Computed values

Crystal	Space group	Case	Theory	Remark	Result
monoclinic (P21/c) HfO2 with Ce on 12.5% of the cation sites, with the dopants filling adjacent cation planes in turn, normal to the polar phase's a axis	-	stress-free, Hf28Ce4O64 cell	r2SCAN+rVV10	-	mean static dielectric constant at fixed strain 19.1; smallest eigenvalue of the static εr tensor at zero strain change 15.9; intermediate principal value of the clamped static dielectric tensor 19.8; ε_max^S (static, largest principal value) 21.7
OH-covered Cu2O(100) (5.6 bridging OH per nm²), a model for native Cu oxide	-	HfCl4 adsorbed on a full inhibitor layer of acetic acid (bound by AcOH + OH* → C2H3O2* + H2O; 5.6 per nm²), less one molecule per cell,, 1.43 nm² periodic slab model	transition-state theory on optB88-vdW//r2SCAN+rVV10	not checked against measurements; with estimated vibrations	molecular desorption activation energy from the local Arrhenius slope at 250 °C 1.65 eV; log10 of the first-order rate constant for molecular desorption in s⁻¹ at 150 °C -2.3; log10 of the first-order rate constant for molecular desorption in s⁻¹ at 250 °C 1.5; log10 of the first-order rate constant for molecular desorption in s⁻¹ at 350 °C 4.0
amorphous InGaZnO4 (a-InGaZnO4)	-	O atom (bonded to 1 In, 1 Ga and 2 Zn; 2.39 Å from the defect) at an O vacancy holding one H (charge +1; as H on metal; the missing O was bonded to 1 In, 2 Ga and 1 Zn; nearest metals Zn at 2.0 Å, Ga at 2.2 Å, In at 2.3 Å, Zn at 3.3 Å and Ga at 3.4 Å)	HSE06 on r2SCAN geometries	such values missed their lab check; a learned potential made the glass; includes a lasting rearrangement of the glass	¹⁷O QCC (C_Q) 3.80 MHz
BuSH adsorbed on bare Ir(111)	-	molecular adsorbate, areal density 0.98 nm⁻²	r2SCAN+rVV10	-	Bader net charge on the adsorbed molecule or its fragments 0.22 e; ΔΦ_ads -1.24 eV
the gas-phase oxidative addition Ru(CO)3 + SiH2Cl2 → Ru(SiH2Cl)Cl(CO)3	-	-	ωB97X-D3(BJ)	-	Ru Hirshfeld charge (first reactant) 0.20 e; R_Si–Cl (reacting bond in reactant 2) 2.04 Å; Mayer bond order of the reacting Si-Cl bond in the second reactant 1.18; Hirshfeld atomic charge q(Si) in the second reactant 0.35 e
an isolated pair of neutral Ar and Bi atoms	-	lowest electronic state found, head-on collision, by centre-of-mass energy	scalar-relativistic ωB97M-V	not checked against measurements; lacks spin-orbit coupling, which matters here	closest-approach distance at 1 eV 2.690 Å; closest-approach distance at 3 eV 2.211 Å; closest-approach distance at 10 eV 1.821 Å; closest-approach distance at 30 eV 1.509 Å; closest-approach distance at 100 eV 1.176 Å
gas-phase electron–MoF2 collision process yielding the MoF⁺ fragment ion, a neutral F atom and 2 free electrons	-	-	ωB97M-V//ωB97X-D3(BJ)	not checked against measurements	thermochemical threshold at 0 K 13.12 eV
Al(CH3CH(CH2)CH3)2I* → Al(CH3CH(CH2)CH3)2* + I* on the Al-terminated θ-CuAl2(001) surface	-	-	r2SCAN+rVV10//rev-vdW-DF2	this method puts whole depositions too far uphill	reaction energy at infinite separation of the adsorbed species 0.14 eV
clean Ru(0001) surface	-	full inhibitor layer of pivalic acid (bound by tBuCOOH → C5H9O2* + ½ H2), 1.57 nm² slab cell, inhibitor loading 3.8 molecules/nm²	r2SCAN+rVV10	-	diameter of the largest hole left once the weakest-bound molecule is removed 3.4 Å; fractional surface coverage by the molecules' van der Waals spheres 0.93; widest opening diameter 3.1 Å; mean h_top of the molecules, measured from the surface 5.9 Å
SiH3(NMe2) adsorbed on Si(100)-(2×1), with one H on each dimer atom	-	molecular adsorbate, areal density 0.85 nm⁻²	r2SCAN+rVV10	-	shortest nonbonded Si···H distance between adsorbate Si and surface H 2.90 Å; largest-magnitude change in Si-H bond length on adsorption (signed) 0.019 Å
reaction ZrCl2(NH2)2(g) + e⁻ → ZrCl2(NH2)(g) + NH2⁺(g) + 2e⁻	-	-	r2SCAN-D4//ωB97X-D3(BJ)	not checked against measurements	thermochemical threshold at 0 K 15.15 eV
a free-standing (-101) film of 8 cation layers cut from monoclinic (P21/c) Hf0.5Zr0.5O2	-	Hf and Zr in alternate planes, with 3 NH3 taken up on each face per 35 Å² cell	one-shot HSE06 on r2SCAN+rVV10 orbitals and geometries	not checked against measurements	surface energy (mean of both faces, relative to the crystal and free NH3 at 0 K) 0.30 J/m2; E − E_ref (ref.: bulk monoclinic P21/c with isolated NH3 at 0 K) 81.1 meV per cation; average adsorption energy E_ads per NH3 molecule, referenced to the clean slab (negative if favourable) -0.815 eV
a-Ga-Zn-O (cation ratio Ga:Zn = 5:1)	-	Zn atom (bonded to 4 O; to 5 O without the defect; 2.36 Å from the defect) at an O vacancy (charge +2; the missing O was bonded to 3 Ga and 1 Zn; nearest metals Ga at 1.9 Å, Zn at 2.4 Å, Ga at 2.4 Å, Ga at 2.5 Å and Ga at 3.2 Å)	r²SCAN	not checked against measurements; a learned potential made the glass; without the cell's charged background, about 0.2 eV higher per unit of positive charge; with the core hole its sign may differ	initial-state contribution to the Zn 1s binding energy shift from the average over Zn atoms in the defect-free film 0.65 eV; defect-induced initial-state shift in the Zn 1s binding energy of the same atom 0.72 eV
Sm-doped tetragonal (P42/nmc) Hf0.5Zr0.5O2 with Sm on 12.5% of cation sites and compensating vacancies on 3.12% of O sites	-	zero external stress, random alloy modelled by one Hf14Zr14Sm4O62 SQS	LDA	not checked against measurements; the tetragonal cell is distorted, and is tetragonal only on average; nearer to cubic than to tetragonal; 4f levels left out	calculated band gap Eg (counting any defect levels) 3.93 eV
buckled-dimer p(2×2) phase of the clean (100) face of germanium	-	AsH3 adsorbed, 1.28 nm² periodic slab model	transition-state theory on r2SCAN+rVV10	-	molecular desorption activation energy from the local Arrhenius slope at 250 °C 0.70 eV; log10(ν_des / s⁻¹) for desorption of the intact molecule at 250 °C 15.2; log10 of the first-order rate constant for molecular desorption in s⁻¹ at 150 °C 6.8; log10 of the first-order rate constant for molecular desorption in s⁻¹ at 250 °C 8.5; log10 of the first-order rate constant for molecular desorption in s⁻¹ at 350 °C 9.5; log10 of the first-order rate constant for molecular desorption in s⁻¹ at 450 °C 10.3
amorphous Na2Si2O5 with one added Cu atom	-	charge state 0, averaged over the lowest-energy site in each cell	r2SCAN+rVV10 on r2SCAN geometries	not checked against measurements; a learned potential made the glass; charge or spin leaves the guest in some cells	incorporation energy with respect to bulk Cu 2.54 eV; solution energy with a gas-phase Cu atom as reference -1.59 eV
isolated As⁰–Cd⁰ atom pair	-	lowest-lying state found, unrestricted orbitals	scalar-relativistic r2SCAN	-	⟨S**2⟩ at r = 0.7 Å 0.75; ⟨S**2⟩ at r = 0.8 Å 0.75; ⟨S**2⟩ at r = 0.9 Å 0.75; ⟨S**2⟩ at r = 1 Å 0.76; ⟨S**2⟩ at r = 1.1 Å 0.75; ⟨S**2⟩ at r = 1.2 Å 0.75
NTa	P-6m2	WC prototype, [0001] tensile loading, all other stresses zero	RPBE	past the first instability in r2SCAN	true stress σ at a tensile strain of 17.5% 85.0 GPa; true stress σ at a tensile strain of 20% 91.3 GPa; true stress σ at a tensile strain of 22.5% 96.5 GPa; true stress σ at a tensile strain of 25% 100.5 GPa; true stress σ at a tensile strain of 27.5% 103.3 GPa; true stress σ at a tensile strain of 30% 104.8 GPa
monoclinic HfO2(-111) hydroxylated to 2.3 bridged and 2.3 terminal OH groups/nm²	-	C atom (in C5H13O2Si; bonded to 2 H, C and Si) of the adsorbed product of the step O-H* + Si(nPr)(OMe)3 → O-Si(nPr)(OMe)2* + MeOH, surface coverage 0.76 nm⁻²	HSE06 ΔSCF on r2SCAN+rVV10 geometries	not checked against measurements; the product may have lower forms	core-level C 1s binding-energy shift (relative to C bonded to 2 H, C and Si in gaseous Si(nPr)(OMe)3) -0.97 eV
gaseous CuCp2⁺	-	singlet, rearranged, cation of: bis(cyclopentadienyl)copper	ωB97X-D3(BJ)	-	shortest Cu–C distance 2.129 Å
amorphous InGaZnO_x (In/Ga/Zn molar ratio 1/3/2)	-	Zn atom (bonded to 4 O; 3.60 Å from the defect) (the higher in coupling of 2 such) at an O vacancy (charge +2; the missing O was bonded to 2 In and 1 Zn; nearest metals In at 2.2 Å, In at 2.5 Å, Zn at 2.7 Å, Ga at 3.4 Å and Ga at 3.5 Å)	LAK on r2SCAN geometries	such values missed their lab check; a learned potential made the glass; includes a lasting rearrangement of the glass	⁶⁷Zn quadrupole coupling C_Q (eQV_zz/h) 28.7 MHz
a-In-Ga-O (cation ratio In:Ga = 1:2)	-	O atom (bonded to 3 Ga; 3.81 Å from the defect) (the higher in shift of 2 such) at an O vacancy holding two H (charge 0; as two H on metals; the missing O was bonded to 4 Ga; nearest metals Ga at 1.6 Å, Ga at 2.1 Å, Ga at 2.3 Å, Ga at 2.3 Å and Ga at 3.2 Å)	r²SCAN	not checked against measurements; a learned potential made the glass; with the core hole its sign may differ	initial-state contribution to the O 1s binding energy shift from the average over O atoms in the defect-free film 0.27 eV; defect-induced initial-state shift in the O 1s binding energy of the same atom -0.22 eV
orthorhombic perovskite O3PbZr	Pbam	B_{i} center	HSE	this charge state isn't settled	shortest B–O separation, defect charge +3 1.37 Å; shortest B–O separation, defect charge +1 1.48 Å; shortest B–O separation, defect charge -1 1.47 Å
La3Sn4	Cmcm	structure optimized with r2SCAN, axes chosen so that c > b > a	GGA-PBEsol	-	resistivity–mean free path product for transport along a, constant-λ approximation 33.2 ×10⁻¹⁶ Ω m²; ρ₀λ product along b (constant mean free path approximation) 54.0 ×10⁻¹⁶ Ω m²; product of bulk resistivity and electron mean free path for current along c, with constant mean free path 30.4 ×10⁻¹⁶ Ω m²; ratio λ/⟨σ⟩ of mean free path to direction-averaged conductivity (constant λ) 36.8 ×10⁻¹⁶ Ω m²